ScTi2VO6 in R3, R3 order with 100% unlike pairs by DFT-r2SCAN => volume 10.8 Å³/atom